compound; symmetry; case; theory; result
ordered PtCd₀.₇₅Zn₀.₂₅; P4/mmm; -; r2SCAN meta-GGA; "density 15.03 g/cm³; energy above competing phases 30 meV/atom; cohesive energy 3.86 eV/atom; states at Fermi level 0.25 per eV per atom"
CsNa₂Cu₂Cl₇; P2/c; -; r²SCAN+rVV10; "largest atomic moment 0.52 μB; magnetisation 0.00 T"
Cs₃LaBi₂; Ibam; -; HSE06 hybrid DFT; computed band gap 0.98 eV
Fe2CoRh; P4/mmm; -; DFT (PBE); "density 8.97 g/cm³; energy above competing phases 45 meV/atom; cohesive energy 5.16 eV/atom; states at Fermi level 0.96 per eV per atom"
zinc-blende HgSe; F-43m; (100) surface, another cut; DFT (PBE); surface energy 0.89 J/m2
Cs3Co2O5; P21; -; r²SCAN+U; volume 20.2 Å³/atom
Fe2SbF3; C2; -; r²SCAN+U; net moment 0.00 μB/atom
potassium germanium fluoride (K₂GeF₆); Fm3̄m; -; HSE06 hybrid DFT; computed band gap 8.73 eV
Cs3KCl4; Pm-3m; -; DFT (PBE); volume 42.0 Å³/atom
vacancy-ordered double perovskite cesium hexabromotellurate(IV); Fm3̄m; -; AFQMC on cohesion (against r²SCAN); correction by AFQMC to the cohesive energy 0.07 eV per atom
TaBS; P3̄m1; -; r²SCAN+rVV10; volume 14.0 Å³/atom
CsYbCl₃; Pm3̄m; -; DFT (PBE); energy of formation -2.23 eV/atom
dirhenium decachloride (ReCl₅); C222₁; -; r²SCAN+rVV10; "spin polarisation of a current along its best direction 0.0 %; largest altermagnetic splitting 0.00 eV; mean altermagnetic splitting 0.000 eV; lead of the best altermagnetic order over the best other -13.4 meV per magnetic atom"
NaMgAs; Pnma; -; HSEsol; energy of formation -0.73 eV/atom
K₄TiSiP₄; I222; -; r2SCAN meta-GGA; "density 2.14 g/cm³; cohesive energy 3.36 eV/atom"
Ru₂FeSi; Fm3̄m; -; DFT (PBE); "density 9.23 g/cm³; energy above competing phases -29 meV/atom; cohesive energy 6.09 eV/atom; states at Fermi level 0.68 per eV per atom"
Ni4CrCl10; Pnnm; -; r²SCAN+U+rVV10; net moment 0.00 μB/atom
PCl9; C2; -; r²SCAN+D4; volume 31.0 Å³/atom
ZnMn₄O₅; P3m1; -; r²SCAN+U; "density 4.64 g/cm³; energy above competing phases 32 meV/atom; states at Fermi level 0.01 per eV per atom"
BaBi3; Pm-3m; -; r²SCAN+rVV10; "density 9.52 g/cm³; energy above competing phases 47 meV/atom; cohesive energy 3.03 eV/atom; states at Fermi level 0.51 per eV per atom"
KLiSi₂O₅; Cm; -; HSE06 hybrid DFT; computed least direct gap 6.03 eV
NpSc₂Hf₂Pt₅; Cmcm; -; r2SCAN meta-GGA; energy of formation -1.18 eV/atom
SrHgO₂; P6₃/mmc; -; HSEsol; "computed least direct gap 4.08 eV; density 6.76 g/cm³; energy above competing phases -168 meV/atom"
CsNaHg₂S₃; Pmm2; -; G0W0 with spin-orbit coupling; computed band gap 1.85 eV
SrTa₂F₁₂; P2/m; -; HSE06 hybrid DFT; computed band gap 8.09 eV
UCuSb₂; P2₁/m; -; r2SCAN meta-GGA; volume 23.4 Å³/atom
La3BiSe3; Pm-3m; -; r²SCAN+rVV10; energy of formation -1.78 eV/atom
LiCrPO4; Fdd2; -; r²SCAN+U+rVV10; volume 10.4 Å³/atom
InCr3S6; R-3; -; r2SCAN meta-GGA; energy of formation -0.96 eV/atom
K₃TaS₄; I4̄3m; -; DFT (PBE); computed band gap 2.54 eV
K2MnF4; I4/mmm; -; r²SCAN+U+rVV10; volume 16.1 Å³/atom
Hf₂V₃Al; P6₃/mmc; -; DFT (PBE); volume 16.8 Å³/atom